Simulation summary

| Crystal | Symmetry | System | Functional | Remark | Result |
|---|---|---|---|---|---|
| RbLiZnTeS | C2221 | - | GGA-PBEsol | doubtful: it relaxed to a cell whose proportions differ from the given one's by over 8% | hole effective mass mh* harmonically averaged over directions 0.661 m_0; alloy formation enthalpy from the I-4m2 parent compounds RbLiZnTe2 and RbLiZnS2 25.03 meV atom⁻¹ |
| PuNi2Si2 | I4/mmm | neutral V_Pu center, 40-atom cell, chemical potentials of the pure elements | r²SCAN | doubtful: it includes the strain energy of another functional's geometry | formation energy 4.13 eV |